DFT results

Q: What does GGA-PBEsol give for Hf2GeN2O3 [Cmc21]?
A: The mean electron mass is 1.26 m_e.